Simulation summary

| compound | symmetry | theory | volume [Å³/atom] |
|---|---|---|---|
| NiCoPtAl3 | P4mm, #99 | GGA-PBEsol | 12 |